Simulation summary

CaTiSiO5 (C2/c) by r²SCAN → calculated band gap 3.5 eV
ThNCl (P4/nmm) by the Bethe-Salpeter equation (on r²SCAN's bands) → binding energy of the lowest singlet exciton by the Bethe-Salpeter equation 0.311 eV, height of the lowest singlet exciton above the lowest triplet 23.0 meV
CaInCl$_{4}$ (C2/m) by r²SCAN+rVV10 → formation energy -2.0 eV per atom
BaPdIn$_{2}$ (Cmcm) by r²SCAN → share of sunlight that a flat surface absorbs 41 %, plasmonic quality −ε1/ε2 at 633 nm 0.22, reflectance at 633 nm 52 %, transmittance of daylight through a film 10 nm thick 33 %, contrast of the reflectance between polarisations at 633 nm 14 points, mean ε2 of the transitions between bands from 800 to 2500 nm 32.0
Sb3AsO6 (P-1) by HSE06 → calculated least direct gap 4.07 eV
BiSnTe (P$\bar{3}$m1) by r²SCAN → density 7.65 g/cm³, energy above competing phases 88 meV/atom, cohesive energy 2.69 eV/atom, states at Fermi level 0.04 per eV per atom
NaPtAs (P213) by r²SCAN → density 7.25 g/cm³, energy above competing phases 59 meV/atom, cohesive energy 3.76 eV/atom, states at Fermi level 0.189 per eV per atom
BiGaCl$_{4}$ (Cm) by optB86b-vdW → calculated band gap 1.6 eV
Y$_{3}$Cu$_{3}$Sb$_{4}$ (I$\bar{4}$3d), element: Sb by a learned potential, harmonic, on a structure that the potential relaxed and DFT didn't → lowest optical phonon at Γ (negative if imaginary) by a learned potential 82 cm⁻¹, highest phonon at Γ without the LO shift by a learned potential 219 cm⁻¹, lowest phonon among the waves that double the cell (negative if imaginary) by a learned potential 61 cm⁻¹, most imaginary phonon (negative, or 0 if there is none) by a learned potential 0 cm⁻¹, top of the phonon spectrum by a learned potential 223 cm⁻¹, mean phonon frequency by a learned potential 140 cm⁻¹
PbSnSeS (P4/nmm) by rev-vdW-DF2 → net magnetic moment 0.0 μB per atom
Li$_{3}$(OH)$_{2}$I (Cmcm) by r²SCAN+D4 → density 2.37 g/cm³
Hf$_{2}$N$_{2}$Se (Immm) by r²SCAN → density 8.82 g/cm³, energy above competing phases 34 meV/atom, cohesive energy 6.83 eV/atom
CsZnInCl$_{4}$ (Pnma) by an optimally tuned hybrid (PBE-based) → tuned share of exact exchange at short range 53.9 %, spread of the Wannier function that it's tuned on 2.56 Å²
BaCuAs (P63/mmc) by HSE06 → formation energy -0.9 eV per atom
NaPdPS4 (I4/mcm) by r²SCAN → static dielectric constant 8
LiPd$_{2}$Cu (P4/mmm) by r²SCAN → density 8.97 g/cm³, energy above competing phases 47 meV/atom, cohesive energy 3.67 eV/atom, states at Fermi level 0.31 per eV per atom